According to ωB97X-D3(BJ), gaseous GeF3Cl (name: chlorotrifluorogermane) has a distance from the germanium centre to a ligand fluorine atom of 1.702 angstrom, a Ge-Cl internuclear distance of 2.083 angstrom, an angle Cl-Ge-F of 111 deg and an angle subtended at Ge by two F atoms of 108 deg.

According to B3LYP-D4/C-PCM, the first intermediate in the aqueous cleavage of the Ge-F bond of [GeF4-F]⁻ by water (3 further explicit waters, in pure water, associative path; at this point: adduct) has a distance between the central Ge and the leaving F of 1.831 angstrom, a Ge–O bond distance (new bond) of 1.967 angstrom and an angle between the newly formed bond and the leaving-group bond of 88 deg.

At the B3LYP-D4/C-PCM level, the third transition state in the aqueous cleavage of the Ge-F bond of Ge(OH)3-F by water (3 further explicit waters, in pure water, associative path; at this point: Ge-F breaks) shows a distance between the central Ge and the leaving F of 2.524 angstrom and an imaginary-mode frequency νi (magnitude) of 126 cm^-1.

According to B3LYP-D4/C-PCM, the first transition state in the aqueous cleavage of the Ge-F bond of [GeF5-F]²⁻ by acid hydrolysis with H3O⁺ (3 further explicit waters, etchant at 1 mol/L, dissociative path; at this point: Ge-F breaks and H transfer) has a distance between the central Ge and the leaving F of 3.245 angstrom and an imaginary-mode frequency νi (magnitude) of 52 cm^-1.

According to ωB97X-D3(BJ), gaseous GeF2(OH)⁻ (singlet, anion of: difluoro(hydroxo)germanium) has a distance from the germanium centre to a ligand fluorine atom of 1.837 angstrom, a Ge-O internuclear distance of 1.849 angstrom, an angle subtended at Ge by two F atoms of 93 deg and an angle F-Ge-O of 96 deg.

At the ωB97X-D3(BJ) level, gaseous GeF4(py) (name: tetrafluoro(pyridine)germanium) shows a distance from the germanium centre to a ligand fluorine atom of 1.732 angstrom, a Ge-N internuclear distance of 2.108 angstrom, a minimum bond angle θ(F–Ge–F) of 95 deg, a maximum F–Ge–F valence angle of 120 deg, a minimum F-Ge-N angle of 84 deg and a max. bond angle F-Ge-N of 180 deg.

At the ωB97X-D3(BJ) level, gaseous GeF(NH2)2 (name: diamidofluorogermanium) shows a Ge-F internuclear distance of 1.763 angstrom, a distance from the germanium centre to a ligand nitrogen atom of 1.832 angstrom, a minimum F-Ge-N angle of 102 deg, a max. bond angle F-Ge-N of 112 deg and an angle subtended at Ge by two N atoms of 105 deg.

At the PBE0-D3(BJ) level, gaseous GeF4(thf) (thf: tetrahydrofuran) shows an interatomic distance between the central germanium atom and the fluorine atom of the ligand of 1.715 angstrom, an interatomic distance between the central germanium atom and the oxygen atom of the ligand of 2.112 angstrom, an IAO charge on the central Ge of 1.95 e and a QTAIM charge on the central Ge of 2.73 e.